DFT results

DD-PBE0 on HSE06 geometries predicts that a carbon antisite on the silicon site neighboring interstitial hydrogen in 3C-silicon carbide (3C polytype, charge 0, spin 1/2, about C3v symmetry, nucleus: C with 4 Si at 1.88 to 1.89 Å, 5.07 Å from the atom with the most spin) has a ¹³C Fermi contact term a of 8.37 MHz, an axial component b of the carbon-13 hyperfine tensor (A∥ = a + 2b) of 0.16 MHz and a net spin within the atom's Voronoi cell of 0.002 electrons.
HSE06 gives substitutional germanium neighboring substitutional oxygen in carbon (space group Fd-3m, No. 227) (charge +1, spin 1/2, about Cs symmetry, nucleus: C with 4 C at 1.50 to 1.55 Å, 1.5 Å from the atom with the most spin) a ¹³C Fermi contact term a of -24.3 MHz, an axial component b of the carbon-13 hyperfine tensor (A∥ = a + 2b) of -0.80 MHz, a net spin within the atom's Voronoi cell of -0.007 electrons, a l = 0 projected spin population in the atom's PAW sphere of -0.004 electrons and a p contribution to the site's PAW-sphere spin magnetisation of -0.017 electrons.